Calculated properties

- MnCd4Te5 [I-4, tetragonal]: r2SCAN+rVV10 cell volume per atom 33.9 Å³ per atom
- IrNi3Si8 [Pm-3m, cubic]: r2SCAN magnetic moment per atom 0.00 μ_B/atom
- cubic perovskite calcium titanate: r2SCAN calculated density 3.95 g/cc, energy relative to competing phases 66 meV atom⁻¹, energy of cohesion 6.43 eV/atom [measured: CaTiO3 (orthorhombic phase II, Pnma): density = 4.1 g/cm³ (298 K)]
- InScTe3 [Cmc21, orthorhombic]: r2SCAN calculated density 5.24 g/cc, energy relative to competing phases 15 meV atom⁻¹, energy of cohesion 3.57 eV/atom
- Ti6NiN4 [I4/mmm, tetragonal]: r2SCAN cell volume per atom 10.9 Å³ per atom
- InS (indium monosulfide) [P63/mmc, hexagonal], (0001) surface plane: r2SCAN+rVV10 E_vac − E_VBM 6.37 eV
- moganite (silica), copper dopant on a silicon site: r2SCAN, against HSE06's band edges position of the defect's donor level below E_CBM 7.16 eV, acceptor level above the VBM 2.56 eV, depth of the defect's deepest level from the nearer band edge 2.85 eV, defect-related photoluminescence (PL) peak energy 4.03 eV, classical capture barrier height in the configuration coordinate diagram 4.55 eV
- Sc2Mg2Ti [I4/mmm]: r2SCAN shear modulus 33 GPa, modulus of elasticity in tension 81 GPa